Calculated properties

1. triclinic Co1 Dy2 O14 S2 Te2 (space group P-1), (001) facet, top layer a half-occupied layer of Co, then O, from the bulk band edges: r²SCAN+U (remark: 4f levels left out) ionization energy 6.0 eV
2. rhombohedral intermetallic SrCaNiZn (space group R3m): r²SCAN+rVV10 exfoliation energy 47.7 meV/Å², exfoliation energy 180 meV/atom, layer states at Fermi level 0.64 per eV per atom, layer step in vacuum level 0.13 eV, layer thickness between outermost nuclei 3.79 Å
3. Sr2GaNbO6 (space group I4/m), La on Sr's site, in the growth that favours it most: r²SCAN with HSE06 band edges (remark: further charges may be stable) formation energy with Fermi level at valence band top (charge +1) -3.43 eV, formation energy with Fermi level at valence band top (charge 0) 0.79 eV
4. monoclinic O4 Se1 Te1 (space group Cc), (150) facet, top layer Se, then O: DFT-r2SCAN surface energy 0.5 J/m2
5. orthorhombic Ba4Ti3O10 (barium titanium oxide) (space group Fmm2), nitrogen on the oxygen site (N(O)), site 8d at 0.24 0 0.27: r²SCAN with HSE06 band edges transition level above valence band (+1/0) 1.53 eV, transition level below conduction band (+1/0) 2.31 eV, transition level above valence band (0/-1) 1.76 eV, transition level below conduction band (0/-1) 2.08 eV
6. beta-Ga2O3, defect pair of iron on the gallium site and interstitial hydrogen (Fe(Ga)–H(i)): PBE0 transition level above valence band (+2/+1) 0.69 eV, transition level above valence band (+1/0) 3.49 eV
7. Ca3AlN3 (space group P21/c), Si on Al's site, in the growth that favours it most: r²SCAN with HSE06 band edges (remark: further charges may be stable) formation energy with Fermi level in mid gap 0.31 eV
8. tetragonal Ag1 Al1 Se4 Si1 (space group I-4), selenium-on-silicon antisite defect (Se(Si)): DFT-HSE06 transition level above valence band (0/-1) 1.63 eV, transition level below conduction band (0/-1) 1.31 eV, transition level above valence band (-1/-2) 2.08 eV, transition level below conduction band (-1/-2) 0.86 eV
9. cubic diamond (C), defect pair of beryllium on a lattice site and a native carbon interstitial (Be(C)–C(i)): DFT-HSE06 (remark: Be_C–C_i(+2) has rearranged away from the named sites; Be_C–C_i(0) has rearranged away from the named sites) transition level above valence band (+2/0) 2.81 eV, transition level below conduction band (+2/0) 2.50 eV
10. monoclinic Ca2Mg2As3 (calcium magnesium arsenide) (space group C2/m), (100) facet, top layer Ca, then As, from the bulk band edges: DFT-r2SCAN ionization energy 2.4 eV
11. orthorhombic Y2MnS4 (yttrium manganese sulfide) (space group Cmc21), (130) facet, top layer S, then Y and S: DFT-r2SCAN outer atoms move out from slab middle (S) 0.14 Å
12. tetragonal intermetallic Nb2RuPdSn2 (space group I-42d), (101) facet, top layer a half-occupied layer of NbSn, then Pd: DFT-r2SCAN tensile surface stress averaged over directions 0.5 N/m
13. tetragonal intermetallic Sr5Pd2In (space group I4/mcm), (001) facet, top layer a half-occupied layer of In, then 2 Sr: DFT-r2SCAN surface energy 0.6 J/m2
14. orthorhombic BaCuO2 (barium copper oxide) (space group Cmcm), (110) facet, top layer Ba, then O, from the bulk band edges: DFT-HSE06 electron affinity 0.7 eV
15. cubic RhP3 (rhodium phosphide) (space group Im-3), (100) facet, top layer a half-occupied layer of P, then P and Rh: DFT-r2SCAN outer atoms move out from slab middle (P) -0.59 Å
16. AgFe2Mo3O12 (space group P-1): r²SCAN+U energy above hull 19 meV/atom, density 4.52 g/cm³